First-principles data

rev-vdW-DF2 gives atomic Cl adsorbed on bare C54-TiSi2(001) (0.64 adsorbates per nm²) (remark: the clean slab may have lower forms; the thin slab distorts; the surface is metastable, as it has a lower form; a bond of the surface opens) a length of the shortest adsorbate-to-surface Cl-Ti bond of 2.48 Å. r2SCAN+rVV10 predicts that ZrCl4 on an initially clean (100) surface of TiN (0.86 intact molecules per nm²) has a length of the shortest adsorbate-to-surface Cl-Ti bond of 2.58 Å, a length of the shortest adsorbate-to-surface Zr-N bond of 2.07 Å and a largest change in zirconium-chlorine bond length on adsorption of 0.164 Å. r2SCAN+rVV10 predicts that AlMe2Cl adsorbed on fluorinated anatase TiO2(101), with 5.2 terminal F and 5.2 bridging F per nm² (0.86 intact molecules per nm²) (remark: a bond of the surface opens) has a length of the shortest adsorbate-to-surface Cl-Ti bond of 2.37 Å, a length of the shortest adsorbate-to-surface Al-F bond of 1.77 Å and a largest change in aluminum-chlorine bond length on adsorption of 0.274 Å. rev-vdW-DF2 gives SiCl3CH3 adsorbed on Si-terminated TiSi(210) (axes b < c < a) a d(Cl_ads–Ti_surf), shortest of 2.70 Å, a C–H bond length in the adsorbate of 1.10 Å, a C–Si bond length in the adsorbate of 1.84 Å and a length of the longest Si-Cl bond within the adsorbed species of 2.11 Å.